Calculated properties

crystal & space group & method & remark & result \\
\hline
lithiated spinel LiTiO$_{2}$ & - & constrained RPA (on r2SCAN's bands without spin) & - & intra-atomic exchange parameter J$_{cRPA}$ for the frontier d states 0.44 eV; energy cost of moving an electron between two ions divided by the hopping broadening of its orbitals 1.32; U_cRPA/W for the frontier d states 1.68; constrained-RPA on-site interaction U for the frontier d manifold 4.8 eV \\
Be$_{10}$Si$_{3}$O$_{16}$ & #31 & DFT-HSE06 & - & theoretical E$_{g}$^dir 8.30 eV \\
Rb3Y2(AsO4)3 & Ia-3d & DFT-r2SCAN & - & bulk modulus K 82 GPa \\
Co$_{3}$NiPt$_{5}$ & #63 & DFT-r2SCAN & - & bulk modulus K 228 GPa \\
Sr2As & P21/c & r2SCAN+rVV10 & - & largest site-resolved magnetic moment 0.07 μ_B; μ$_{0M}$ 0.00 T \\
Sc$_{2}$SnSb$_{2}$S$_{8}$(001) surface & #12 & r2SCAN+rVV10 & - & valence band maximum below the vacuum level 5.4 eV \\
TiMo3Sn2 & P4/mbm & DFT-r2SCAN & - & mean atomic volume 19 A^3/atom \\
Mn$_{5}$FeIr$_{2}$ & #123 & DFT-r2SCAN & - & formation energy per atom -0.3 eV per atom \\
TaVWCrAgAl & #99 & DFT-r2SCAN & - & total magnetic moment per atom 0.0 Bohr magnetons per atom \\
Nb2OTe2 & P21/m & r2SCAN+rVV10 & the magnetic order is undecided & total magnetic moment per atom 0.0 Bohr magnetons per atom \\
RbSr$_{2}$AsI$_{2}$ & #187 & DFT-r2SCAN & - & mean atomic volume 40 A^3/atom \\
Al$_{2}$TiS$_{4}$ & #5 & r2SCAN+rVV10 & - & total magnetic moment per atom 0.0 Bohr magnetons per atom \\